First-principles data

With DFT (PBEsol), we obtain for cubic perovskite BaTiO3 a mean electron effective mass of 0.57 electron masses. Experiment gives BaTiO3 (phase not stated) an electron mass of 10 m_e (smallest effective mass, slightly oxygen-deficient).
With DFT-LDA, we obtain for ScAl3O6 in R3 a mean electron effective mass of 2.47 electron masses.
With DFT (PBEsol), we obtain for Sr2TiSnO6 in P4/mmm (remark: doubtful) a mean electron effective mass of 0.64 electron masses.
Calculations on ordered Hf0.5Ti0.5Br4 in P2 with DFT (PBE) (remark: doubtful) yield a mean electron effective mass of 3.34 electron masses.
With PBE+D3, we obtain for a 2D sheet of Bi2Te2Se (isotropic in-plane strain of +2.4%) a mean electron effective mass of 0.09 electron masses.
With DFT (PBE), we obtain for HfSn3O8 in C2/m (lattice parameters set to HfTi3O8 values) a mean electron effective mass of 0.33 electron masses.
Calculations on ordered AlSe0.75S0.25 in P3m1 with r²SCAN+rVV10 yield a mean electron effective mass of 0.49 electron masses.
Calculations on ordered YTa0.5Nb0.5O4 in C2 (ε_biax = +1.2% in the (010) plane) with DFT (PBE) (remark: doubtful) yield a mean electron effective mass of 3.40 electron masses.
With WC, we obtain for Zn2SO in Cm (+1.5% shear strain between [001] and [100]) a mean electron effective mass of 0.16 electron masses.
With DFT (r2SCAN), we obtain for La2Y2Lu2O9 in P3m1 (+2.4% strain along [0001], no Poisson relaxation) a mean electron effective mass of 1.96 electron masses.
With DFT (PBEsol), we obtain for ThZnSe3 in Cmcm a mean electron effective mass of 0.20 electron masses.
Calculations on defect chalcopyrite HgGa2S4 (+2% strain applied along the [001] axis) with PBE+D3(BJ) yield a mean electron effective mass of 0.20 electron masses.
With DFT (PBEsol), we obtain for β-tridymite SiO2 in P6_3/mmc a mean electron effective mass of 0.59 electron masses. Experiment gives SiO2 (amorphous) an electron mass of 0.5 m_e (film, tunnelling effective mass, thermally grown thin oxide, Fowler-Nordheim tunnelling).
Calculations on Cu3NbSe2S2 in Cmm2 ((001) in-plane biaxial strain of +1%, no out-of-plane cell relaxation) with DFT (r2SCAN) yield a mean electron effective mass of 1.10 electron masses.
With mBJ, we obtain for ordered Mg0.5Cd0.25Hg0.25Te in Cm (ε_biax = +1.5% in the (001) plane) a mean electron effective mass of 0.19 electron masses.
With LAK, we obtain for ordered BaHf0.5Zr0.5O3 in P4/mmm (remark: doubtful) a mean electron effective mass of 0.56 electron masses.
Calculations on SrHfO3 in Cmcm (-0.5% strain applied along the [100] axis) with DFT (PBE) yield a mean electron effective mass of 0.58 electron masses.
With DFT (r2SCAN), we obtain for ordered Ge0.4Si0.6 in Imm2 a mean electron effective mass of 0.27 electron masses.
Calculations on K4Cl3Br in Pmmm with LAK yield a mean electron effective mass of 0.38 electron masses.
Calculations on Cs3HI2 in P4/mmm with DFT-LDA yield a mean electron effective mass of 0.72 electron masses.
With DFT (r2SCAN), we obtain for HfWO5 in I4mm a mean electron effective mass of 0.48 electron masses.
With WC, we obtain for Zn2CdGa2GeO8 in Cm (-0.5% strain applied along the [010] axis) a mean electron effective mass of 0.16 electron masses.
Calculations on SrMgOS in R3m with DFT (PBEsol) yield a mean electron effective mass of 0.29 electron masses.
Calculations on AgBiNH in R3m with rev-vdW-DF2 yield a mean electron effective mass of 0.39 electron masses.